Within AM05, ZrInCN [P4/mmm, No. 123] is found to have a density of states within about 0.2 eV of the Fermi level of 0.209 states/eV per atom and a mean Fermi velocity of 7.490 10⁵ m/s. A sheet of CrCoSeTe was studied in DFT-LDA, where its density of states within about 0.2 eV of the Fermi level equals 0.601 states/eV per atom, its spin polarisation near the Fermi level equals 22.49 % and its largest spin moment on one atom equals 1.821 μB. Within DFT (PBE), Hf2Ti2NbN5 [Cm] (+1% uniaxial strain along [001]) is found to have a density of states within about 0.2 eV of the Fermi level of 0.314 states/eV per atom. TaZr2N3 [P-3m1, No. 164] was studied in DFT (PBE), where its density of states within about 0.2 eV of the Fermi level equals 0.375 states/eV per atom. CsCl-type GaRu was studied in DFT-LDA, where its density of states within about 0.2 eV of the Fermi level equals 0.880 states/eV per atom and its mean Fermi velocity equals 4.856 10⁵ m/s. PdTiCu2 [P4/mmm, No. 123] (at the lattice parameters of Cu2ZrPd) was studied in DFT (PBE), where its density of states within about 0.2 eV of the Fermi level equals 1.177 states/eV per atom and its mean Fermi velocity equals 2.387 10⁵ m/s. Within DFT (PBEsol), NbRuSr2O6 [C2/m, No. 12] (+0.8% isotropic strain within the (001) plane) is found to have a density of states within about 0.2 eV of the Fermi level of 0.335 states/eV per atom, a spin polarisation near the Fermi level of -72.40 %, a largest spin moment on one atom of 0.748 μB, an energy relative to the unstrained cell of 1.108 meV/atom and a mean in-plane stress, positive in tension of 2.003 GPa. Within revPBE, NiPtCoFe3 [P4mm, No. 99] is found to have a density of states within about 0.2 eV of the Fermi level of 0.907 states/eV per atom, a spin polarisation near the Fermi level of -63.04 % and a largest spin moment on one atom of 2.773 μB. Within DFT (PBEsol), Sn5Ge3 [P-43m, No. 215] (+2.4% isotropic strain within the (001) plane) is found to have a density of states within about 0.2 eV of the Fermi level of 0.082 states/eV per atom, an energy relative to the unstrained cell of 7.638 meV/atom and a mean in-plane stress, positive in tension of 1.684 GPa. AuCu3-type Sn3Y was studied in r2SCAN meta-GGA, where its density of states within about 0.2 eV of the Fermi level equals 0.521 states/eV per atom, its shear modulus (Hill average) equals 17.79 GPa, its Young's modulus (Hill average) equals 48.76 GPa, its elastic constant C11 equals 74.40 GPa, its elastic constant C12 equals 57.09 GPa and its elastic constant C44 equals 28.69 GPa. VHI [P63/mmc, No. 194] was studied in DFT (PBE), where its density of states within about 0.2 eV of the Fermi level equals 1.244 states/eV per atom, its spin polarisation near the Fermi level equals 100 % and its largest spin moment on one atom equals 2.467 μB. Hf2S3Te [P3m1] was studied in DFT (PBEsol), where its density of states within about 0.2 eV of the Fermi level equals 0.393 states/eV per atom. PdTiGe2 [Pmn21, No. 31] (shear strain of +3.38% between the [001] and [100] directions) was studied in DFT (PBE), where its density of states within about 0.2 eV of the Fermi level equals 0.350 states/eV per atom. Within DFT (PBEsol), rock-salt ZrN [Fm-3m, No. 225] is found to have a density of states within about 0.2 eV of the Fermi level of 0.329 states/eV per atom and an energy relative to the P63/mmc structure of -47.84 meV/atom. Within DFT (PBE), ZrTaNb2N4 [P3m1] (-2.4% biaxial strain in the (0001) plane) is found to have a density of states within about 0.2 eV of the Fermi level of 0.194 states/eV per atom. dyscrasite (Ag3Sb) [Pmm2, No. 25] was studied in DFT-LDA, where its density of states within about 0.2 eV of the Fermi level equals 0.274 states/eV per atom. In2BP2As [P3m1, No. 156] was studied in DFT (PBEsol), where its density of states within about 0.2 eV of the Fermi level equals 0.084 states/eV per atom, its shear modulus (Hill average) equals 24.37 GPa, its Young's modulus (Hill average) equals 65.71 GPa, its elastic constant C11 equals 88.62 GPa, its elastic constant C12 equals 61.03 GPa and its elastic constant C13 equals 47.26 GPa. Within DFT (PBEsol), NbHfN2 [P4/mmm, No. 123] (+2% [100] uniaxial strain) is found to have a density of states within about 0.2 eV of the Fermi level of 0.428 states/eV per atom and a uniaxial stress, positive in tension of 5.797 GPa. NiAs-type MoN was studied in PBE+SOC, where its density of states within about 0.2 eV of the Fermi level equals 0.473 states/eV per atom and its mean Fermi velocity equals 6.825 10⁵ m/s. Within r2SCAN meta-GGA, MoCr2TaN4 [Pmm2, No. 25] is found to have a density of states within about 0.2 eV of the Fermi level of 0.473 states/eV per atom. SnGe [C2/m, No. 12] was studied in rSCAN, where its density of states within about 0.2 eV of the Fermi level equals 0.411 states/eV per atom. TaNb [P4/nmm] (-3% biaxial strain in the (001) plane) was studied in DFT (PBEsol), where its density of states within about 0.2 eV of the Fermi level equals 1.392 states/eV per atom. ScAuSTe [R3m, No. 160] was studied in PBE+D3(BJ) (remark: doubtful), where its density of states within about 0.2 eV of the Fermi level equals 0.048 states/eV per atom. Within r2SCAN+rVV10, Ni6SiS2 [I4mm] is found to have a density of states within about 0.2 eV of the Fermi level of 0.554 states/eV per atom. Within DFT (PBE), Pt3Sb [I4/mmm, No. 139] (shear strain of +2.25% between the [100] and [001] directions) (remark: doubtful: the cells may differ in a second way, such as a distortion that only some of them made, so their differences needn't come from the stated change) is found to have a density of states within about 0.2 eV of the Fermi level of 0.184 states/eV per atom, an energy relative to the unstrained cell of 0.722 meV/atom and a shear stress of 0.786 GPa. GaVS2Se2 [Pm] (+3.6% shear strain between [001] and [010]) was studied in PBE+D3(BJ), where its density of states within about 0.2 eV of the Fermi level equals 0.486 states/eV per atom, its spin polarisation near the Fermi level equals 19.33 %, its largest spin moment on one atom equals 0.345 μB, its energy relative to the unstrained cell equals 2.662 meV/atom and its shear stress equals 1.185 GPa. Sr2ZrFeO6 [Fm-3m] was studied in DFT (PBEsol), where its density of states within about 0.2 eV of the Fermi level equals 0.360 states/eV per atom, its spin polarisation near the Fermi level equals -99.99 % and its largest spin moment on one atom equals 1.685 μB. Sn4Cu2AuCo [P3m1, No. 156] was studied in DFT (PBE), where its density of states within about 0.2 eV of the Fermi level equals 0.439 states/eV per atom. NbTiZrN3 [Imm2, No. 44] ((001) in-plane biaxial strain of +1.6%, no out-of-plane cell relaxation) was studied in RPBE, where its density of states within about 0.2 eV of the Fermi level equals 0.434 states/eV per atom, its energy relative to the unstrained cell equals 10.89 meV/atom and its mean in-plane stress, positive in tension equals 9.086 GPa. Within r2SCAN meta-GGA, AlTiLaScO6 [R3, No. 146] is found to have a density of states within about 0.2 eV of the Fermi level of 0.519 states/eV per atom, a spin polarisation near the Fermi level of 100 % and a largest spin moment on one atom of 0.814 μB. GaInNAs [R3m, No. 160] was studied in DFT (PBEsol), where its density of states within about 0.2 eV of the Fermi level equals 0.105 states/eV per atom. B2 SnSb was studied in r2SCAN meta-GGA, where its density of states within about 0.2 eV of the Fermi level equals 0.575 states/eV per atom and its energy relative to the P6/mmm structure equals 109.4 meV/atom.